First-principles data

[r²SCAN] Rh (Fm-3m, cubic), off-center substitutional B at the Rh site (remark: not checked against measurements): formation energy relative to the most stable B site = 1.23 eV
[r²SCAN] PtSi (Pnma, orthorhombic), interstitial boron atom (B_i) (remark: not checked against measurements; the crystal distorts easily, so it may depend on the cell; a host atom left its site as it relaxed): formation energy relative to the most stable B site in the extreme Pt-rich limit, where a native defect has zero formation energy = 1.99 eV, formation energy relative to the most stable B site in the extreme Si-rich limit, where a native defect has zero formation energy = 2.06 eV, E_f − E_f,min for B sites at mid-range chemical potentials = 1.79 eV